Computed values

Calculations on the (010) surface of K2PdF3Br in Amm2 (14.8 Å film) with HSE06 yield a computed VBM–CBM gap of 2.48 eV.